Simulation summary

Q: What does r²SCAN give for a neutral Mg vacancy (next to 9 Mg and 3 Ni) in Mg5Ni in P-62m (36 atoms/cell)?
A: The avg. 1NN radial relaxation around the defect (+ outward, − inward) is -0.031 Å and the largest atomic shift in the host crystal is 0.253 Å.

Task: estimate the r²SCAN result for LaPdNiSb2 in P4/nmm.
Answer: computed Eg 0.00 eV

Task: estimate the HSE result for the (001) facet of RbCuTe3 in C2/c (15.4 Å thick film).
Answer: D(E) averaged from about 0.2 eV below to about 0.2 eV above EF 0.279 states/eV per atom

Task: estimate the r²SCAN result for the (11-20) surface of Hf3ZrBi2P2 in P3m1 (3.8 Å film).
Answer: workfunction 4.45 eV

Q: What does r²SCAN give for V3PtN in C2/m?
A: The shortest interatomic contact is 1.958 Å.

Task: estimate the r²SCAN result for the (100) facet of HfNi2B2 in I4/mmm (8.5 Å thick film).
Answer: mean NN distance 2.039 Å, vertical distance between the film's topmost and bottommost nuclei 6.753 Å and shortest interatomic contact 1.745 Å

Task: estimate the MS-B86bl result for TaW3Mo4 in Immm.
Answer: D(E) averaged from about 0.2 eV below to about 0.2 eV above EF 0.479 states/eV per atom

Task: estimate the vdW-DF-cx result for the (11-20) facet of Lu2O2Se in P63/mmc (5.6 Å thick film).
Answer: computed minimum direct band gap 1.956 eV

Task: estimate the GGA-PBEsol result for the (001) facet of Rh4InSn6 in I-42m (4.8 Å thick film).
Answer: specific surface energy 1.18 J m⁻²

Task: estimate the v2-sregTM result for the (110) facet of Ba2CuZn in Amm2 (9.8 Å thick film).
Answer: D(E) averaged from about 0.2 eV below to about 0.2 eV above EF 0.986 states/eV per atom

Q: What does SevenNet-l3i5+D3(BJ) (machine-learned potential) give for neutral antisite P on the In sublattice (site 2 of 3) in ordered In0.875Ga0.125P in Fmm2 (32-atom simulation cell, with respect to the elemental phases)?
A: The defect formation energy is 1.36 eV.

Task: estimate the PBEsol+DMFT result for a Co substitutional on Ga in V2GaC MAX phase (site fraction 1/8).
Answer: maximum dynamically screened moment of a d shell in the paramagnetic state 1.007 μB and largest unscreened (instantaneous) d-shell local moment 1.791 μB